First-principles data

formula & space group & functional & formation energy from the elements [eV per atom] \\
\hline
ZrCu2Ga & Fm-3m & OFR2 & -0.32 \\